First-principles data

Crystal; Space group; Method; Result
Ti2Mo2Ru; I4/mmm; rMS-RPBEl; E_f -0.4 eV/atom
Y4TeSe3F4; Cm; DFT (r2SCAN); average volume per atom 22 A^3/atom
TiWCAs; P6_3mc; PET-MAD-S 1.6 (machine-learned potential); compression modulus 201 GPa
RbKNaP; P6_3mc; HISS; lowest Γ-point phonon frequency excluding acoustic modes (imaginary reported as negative) 52.99 cm^-1